According to DFT (r2SCAN), BaGa2Sn4 in Cmmm has a N_5d(EF) of Ba in states/(eV·Ba atom) of 0.29, a N_4s(EF) of Ga in states/(eV·Ga atom) of 0.10, a N_4p(EF) of Ga in states/(eV·Ga atom) of 0.28, a N_5s(EF) of Sn in states/(eV·Sn atom) of 0.066 and a N_5p(EF) of Sn in states/(eV·Sn atom) of 0.40.